Within PBE, HfZr2TiO8 (C222) (-2% biaxial strain in the (001) plane) is found to have a calculated direct gap Eg,dir of 2.939 eV.